Formula  Symmetry  System  Functional  Ti–N interatomic distance (most energetically favourable geometry identified) [angstrom]
CuAl2  I4/mcm  Ti-N pair (Ti on Al's site and interstitial N), θ phase structure, 96-site supercell  r²SCAN  4.54